compound; space group; system; method; remark; result
AsP; P3m1; neutral O interstitial, 36-atom cell, As-rich; rVV10; -; E_form -0.43 eV
RuRh2Pd; P4/mmm; -; DFT-PBEsol; -; θD^el 477.0 K
IrIn2(101); I4/mcm; 12.8 Å thick film; DFT-HSE06; doubtful: it includes the strain energy of another functional's geometry; specific surface energy 0.90 J/m^2
TaReSi; P31m; neutral Si vacancy (9-fold site), 27-atom cell; HSE03; -; DOS near EF (about ±0.4 eV) 0.337 states/eV per atom
MnGa6; Cmcm; Cd_{Ga} (site 2 of 3), 1 out of 24; DFT-r2SCAN; -; "lattice parameter a 7.524 Å; b 6.518 Å; unit cell dimension c 8.937 Å; mean dopant-site bond length (CN = 11) 2.834 Å; volumetric strain based on volume per atom 1.504 %"
SrScPO; Pmc2_1; v_{O} (q = 0), 32-atom supercell, elemental reference states; r2SCAN+rVV10; -; E_form 7.11 eV
AgCuF3; Pnma; -; WC; -; largest atomic spin magnetic moment 0.075 μB
Sc2Si3Ge3; C2/m; -; DFT-PBEsol; -; compression modulus 95 GPa
CuHg2InSe4(010); Cm; 10.5 Å thick film; DFT-PBEsol; -; ionisation energy 4.95 eV
Ti5In2Bi; I4/mmm; -; PET-OMat-S (machine-learned potential); -; formation energy -0.13 eV atom⁻¹
Ba3ScTi2O9; P-3m1; Sc_{Ti} (q = 0), 30-atom supercell, elemental reference states; DFT-PBEsol; -; E_form 1.87 eV
ordered Hf0.5Ti1.5Al; P-3m1; Zr_{Ti} (14-fold site), 16.7% Zr-doped; DFT (LDA); -; DOS near EF (about ±0.4 eV) 0.951 states/eV per atom
CuBC4N4; P-43m; -; B1WC; -; median of the energy distribution of optical transitions 9.116 eV
In4N2PAs; P1; O_{N} (site 1 of 2), 1 out of 8; DFT-r2SCAN; -; DOS near EF (about ±0.4 eV) 0.094 states/eV per atom
MgZn7S5Te3; Cm; Hg_{Zn} (site 4 of 7), 1 out of 14; DFT-HSE06; -; "calculated largest Eg near the Fermi energy 1.699 eV; calculated highest occupied to lowest unoccupied eigenvalue gap 1.699 eV"
MgSn3O4; -; v_{Sn} (q = 0) (site 1 of 2) in a sheet, 32-atom host supercell; SCAN+rVV10; doubtful; electron affinity 4.41 eV